First-principles data

YRhO3 [Pnma, no. 62] / r2SCAN+rVV10 / ρ_calc 7.05 g/cm^3 / E_compound − E_competing phases -54 meV/atom / crystal binding energy relative to isolated atoms 6.24 eV atom⁻¹
Mn2O(AsO4) [C2/c, no. 15] / HSE06 / calculated band gap E_g 2.02 eV
Ta3F [C2/m, no. 12] / the learned potential PET-MAD, at its own relaxed structure and not DFT's / MLIP-relaxed volume 16.65 Å^3/atom / ML-potential energy of formation for structures optimised with the same potential -0.934 eV atom⁻¹ / machine-learned force field energy above the hull of competing phases at MLFF-optimised geometries 113 meV/atom
Cr2IrO6 [P4_2/mnm, no. 136] / r²SCAN / E_f -1.79 eV atom⁻¹
NiAs-type MnSb [P63/mmc], (10-12) surface / r²SCAN / work function φ 4.39 eV
LiMn3 [Fm-3m, no. 225] / r²SCAN / B_0 54 GPa
CuSi2O5 [C2/m] / r2SCAN+U+rVV10 / ρ_calc 2.91 g/cm^3 / E_compound − E_competing phases 66 meV/atom
CoAgAs [P-62m, no. 189] / r2SCAN+rVV10 / magnetic moment 0.00 μB/atom
Ni(SH)Br [Pmn2_1, no. 31] / r2SCAN+rVV10 / shear modulus 33 GPa / modulus of elasticity 83 GPa
Li8TiAl7Si8 [F-43m, no. 216], double counting: fixed, bands: pbesol, kelvin: 600 / PBEsol+DMFT at 600 K with a fixed double counting, paramagnetic / energy gap from paramagnetic DMFT 0.0 eV / DFT+DMFT mass enhancement factor 1.62 / Sommerfeld parameter γ per f.u. in dynamical mean-field theory (DMFT) 40.6 mJ/(mol K²) / DMFT long-time local moment along one axis in the paramagnetic state, maximum over sites 0.84 μB / largest equal-time local moment ⟨m_z²⟩^(1/2) from dynamical mean-field theory (DMFT) 1.76 μB
Ba3N2 [R-3c, no. 167] / r²SCAN / ρ_calc 5.51 g/cm^3 / crystal binding energy relative to isolated atoms 3.64 eV atom⁻¹ [measured: Ba3N2 (phase not stated): density = 4.783 g/cm³ (298 K)]
Ti15MnC8 [R3m, no. 160] / PBEsol / shear modulus 71 GPa / modulus of elasticity 183 GPa
Bi2Po2Te [Pnma] / r2SCAN+rVV10 / ρ_calc 8.71 g/cm^3 / E_compound − E_competing phases 71 meV/atom / crystal binding energy relative to isolated atoms 2.64 eV atom⁻¹
ReB [Cmcm, no. 63] / r²SCAN / calculated band gap E_g 0.00 eV
Ta2Nb4C5 [C2/m, no. 12] / r²SCAN / magnetic moment 0.00 μB/atom
NbV2O6 [P2_12_12, no. 18] / r2SCAN+U / ρ_calc 5.02 g/cm^3 / E_compound − E_competing phases 7 meV/atom